Computed values

BaSrZn6In (P3m1) by SevenNet-l3i5 (machine-learned potential) (remark: doubtful: the cell and its end members may not have kept one structure) => mixing enthalpy with respect to P-3m1 Sr<sub>2</sub>Zn<sub>6</sub>In and P-3m1 Ba<sub>2</sub>Zn<sub>6</sub>In 4.467 meV/atom